First-principles data

Within r²SCAN, Ru on the Al site at the coincidence interface between NiAl(110) and O-terminated α-quartz SiO2(0001) (interfacial solute density of one atom per 1.74 nm², 15:8 surface cells in coincidence at 30°, SiO2 side strained by 2.9% and 0.8%) (remark: not checked against measurements; an idealized interface, with no sites tried inside the SiO2; the partner has distorted; the conductor would break within itself first; the fracture surfaces are metastable; the bare oxygen-rich face may have a lower form) is found to have an E_FS^seg, bulk NiAl substitutional site to NiAl fracture surface (negative if bound) of -1.32 eV.